Within HSE, V_O-V_O in cubic O₃Y₂ [Ia3̄] (+1 charge state, S = 1/2, symmetry close to C2) is found to have a total spin population on the O atoms of 0.17 electrons and a total spin population on the Y atoms of 0.83 electrons.

The point defect Oᵢ in wurtzite OZn [P6₃mc] (+1 charge state, S = 1/2, symmetry close to C1) was studied in PBEsol on HSE06 geometries, where its total spin population on the O atoms equals 0.90 electrons and its total spin population on the Zn atoms equals 0.10 electrons.

Within r2SCAN on HSE06 geometries, the point defect Siᵢ in α-quartz O₂Si [P3₂21] (+1 charge state, S = 1/2, symmetry close to C1) (remark: the state is in doubt) is found to have a total spin population on the O atoms of 0.28 electrons and a total spin population on the Si atoms of 0.72 electrons.

The point defect Ti_Zr in baddeleyite (O₂Zr) (spin-1 center in the -2 charge state, symmetry close to C1) was studied in r2SCAN on HSE06 geometries, where its total spin population on the O atoms equals 0.28 electrons, its total spin population on the Ti atoms equals 1.46 electrons and its total spin population on the Zr atoms equals 0.26 electrons.

The point defect V_Ti in rutile (O₂Ti) (spin-1 center in the 0 charge state, symmetry close to C1) was studied in r2SCAN on HSE06 geometries (remark: the state is in doubt), where its total spin population on the O atoms equals 1.99 electrons and its total spin population on the Ti atoms equals 0.01 electrons.